{"formula": "Al₄B₃P₇", "sg": "Cm", "case": "-0.5% (001) biaxial strain", "xc": "PBE", "maximum first-shell bond length around aluminum [Å]": 2.405, "(001) out-of-plane strain [%]": 0.243}